Computed values

gas-phase reaction GeH3(OiPr) → GeH2 + iPrOH
functional: ωB97M-V//PBE0-D3(BJ)
remark: not checked against measurements
ΔrH(298 K): 162.3 kJ/mol
Gibbs energy change on reaction at 298 K and 1 bar: 116 kJ/mol
Gibbs energy change on reaction at 500 K and 1 bar: 83 kJ/mol
Gibbs energy change on reaction at 700 K and 1 bar: 50 kJ/mol

rearranged configuration of clean monoclinic HfO₂(001) after Br-for-O substitution (2.8 O nm⁻², 2 Br per O), reaction O(surface) + 2 HBr(g) → 2 Br(surface) + H2O(g), 1.05 nm^2 surface supercell
functional: HSE06//r2SCAN+rVV10
remark: not checked against measurements; a rebuilt layer, which a real surface needn't reach
mean ΔE_rxn from zero up to this coverage: -1.56 eV
average reaction energy from 0.9 per nm² to this coverage: -1.03 eV

cubic zinc-blende Al₀.₆₇Sc₀.₃₃N with 4.17% of the cations substituted by Zn and 4.17% by Ti, relaxed lattice parameters and positions (zero stress), one Al₂₈Sc₁₆Ti₂Zn₂N₄₈ SQS, no configurational averaging
functional: r2SCAN+rVV10
remark: not checked against measurements
total energy difference with respect to the wurtzite phase: 108.8 meV per formula unit

α-quartz SiO₂ in P3₂21, no. 154, C_Si-Hᵢ, defect charge -1, C1 point symmetry
functional: PBEsol at r2SCAN's lattice
C-H bond distance at the defect site: 1.113 Å

Cu/Cu(100), single adatom at a close-packed step with alternating Cu and Zn edge atoms
functional: r2SCAN+rVV10
remark: this method missed its lab check on barriers; the added element's arrangement is assumed
activation energy for adatom hopping on the upper terrace: 0.625 eV
barrier to adatom hopping along the ascending step edge, on the lower terrace side: 0.404 eV
step-descent barrier by hopping, from the upper step edge: 0.883 eV
step-edge (Ehrlich–Schwoebel) barrier for interlayer hopping, descent saddle minus terrace saddle: 0.367 eV
descent saddle-point energy for the exchange mechanism, relative to the upper-edge adsorption site: 0.392 eV
ΔE_ES for the exchange mechanism, E_TS(descent) − E_TS(terrace): -0.124 eV

gas-phase reaction SnCl3(OiPr) → SnCl2(OiPr) + Cl
functional: a collision-limit estimate on r2SCAN-D4//PBE0-D3(BJ)
remark: not checked against measurements
upper-bound log10 k(p→∞) at 200 °C, with k in s⁻¹: -20.4
upper-bound log10 k(p→∞) at 300 °C, with k in s⁻¹: -13.8
upper-bound log10 k(p→∞) at 400 °C, with k in s⁻¹: -9.2

ZnSe, Ag_Zn
functional: HSE06 hybrid DFT
full width at half maximum of the emission band at 300 K for electron capture at charge 0: 0.23 eV

RuAl (CsCl prototype), Σ3 (111)[1-10] symmetric tilt grain boundary, S on Al site, one solute per 0.62 nm² of boundary area
functional: DFT (PBEsol)
remark: not checked against measurements
lowest segregation energy, referenced to a substitutional site in bulk RuAl (negative values favour segregation): -0.44 eV

initially bare Al(110), after adsorbing 26.7 O per nm², reaction 1/2 O2(g) → O(surface), 0.90 nm² cell
functional: rev-vdW-DF2//r2SCAN+rVV10
remark: r2SCAN+rVV10 missed its lab check; a rebuilt layer, which a real surface needn't reach
mean ΔE_rxn from zero up to this coverage: -4.98 eV
average reaction energy from 17.8 per nm² to this coverage: -5.20 eV

SiClI₃* → SiI₃* + Cl* on Ni/Si-terminated NiSi(111)
functional: optB88-vdW//rev-vdW-DF2
remark: the same calculation in rev-vdW-DF2 missed its lab check; the path may rise further; a lower path, on which other bonds change too, may exist; only an estimate, as no saddle converged
reaction barrier measured from the adsorbed reactant: 0.42 eV
E_TS − E(gas-phase reactant): -0.46 eV

an adlayer of CH3 on Si-terminated NbSi2(10-12), 1.53 nm² cell
functional: r2SCAN+rVV10//rev-vdW-DF2
remark: not checked against measurements; the surface itself rearranges
coverage-averaged adsorption energy at 6.5/nm², per adsorbate, negative when stable: -2.34 eV
coverage-averaged adsorption energy at 7.8/nm², per adsorbate, negative when stable: -2.18 eV
coverage-averaged adsorption energy at 9.1/nm², per adsorbate, negative when stable: -2.03 eV

dissociative electron ionisation of an isolated CoO molecule into Co⁺, neutral O and 2 outgoing electrons
functional: PBE0-D3(BJ)//ωB97X-D3(BJ)
remark: not checked against measurements
thermochemical threshold E_th(0 K): 11.52 eV

Mo(NH₂)Cl₂ on Mo/N-terminated β-Mo₂N(001)
functional: optB88-vdW//rev-vdW-DF2
remark: the same calculation in rev-vdW-DF2 missed its lab check; some starts fell apart, so it may be short-lived
formation energy referenced to solid Mo and gas-phase HCl, NH₃ and H₂: -4.10 eV

Si(111), with one Cl on each top Si atom, then modified (Cl replaced by F: 7.8 per nm²), recoil ejection of SiF from the surface, kick along the outward normal to the group SiF as a whole, which has 3 Si-Si bonds to the surface and whose Si lies 1.61 Å below the highest atom, 1.15 nm² cell at 0 K, one trajectory after a recoil of 7.584 eV
functional: r2SCAN molecular dynamics
E_k of SiF normal to the surface (t = 118.43 fs): 0.89 eV

gaseous SiEtF3, name: ethyltrifluorosilane
functional: r2SCAN-D4//ωB97X-D3(BJ)
remark: this method's mean absolute error is over its lab check's limit; the ion is at best metastable; a dipole-bound anion wouldn't show in this basis
EA (adiabatic): -0.76 eV

Zn and Nb co-doped wurtzite GaN (16.7% and 8.33% of cation sites, respectively), stress-free, one Ga₃₆Zn₈Nb₄N₄₈ SQS, most favourable unconstrained ferroelectric reversal path identified in a cell of 48 f.u.
functional: r2SCAN meta-GGA
remark: not checked against measurements
switching barrier E_b: 103.4 meV per formula unit